Computed values

DD-PBE0 on HSE06 geometries predicts that B on Si's site next to Ga on Si's site in diamond cubic Si (Fd-3m) (charge -1, spin 1/2, about C3v symmetry, nucleus: Si with 4 Si at 2.36 to 2.37 Å, 5.77 Å from the atom with the most spin, mean of 3 alike) (remark: probably depends on the cell's size; the isotropic part lacks core polarization) has an isotropic part of the ²⁹Si hyperfine tensor of -2.21 MHz and an anisotropic ²⁹Si hyperfine constant b (A∥ = a + 2b) of -1.35 MHz.